Calculated properties

Within r2SCAN0, Cu2InMn (space group Fm-3m, cubic) is found to have a spin magnetic moment μS on the manganese atom of 4.46 μB. Within MS2, B2 CdTm is found to have a bulk modulus of 69 GPa.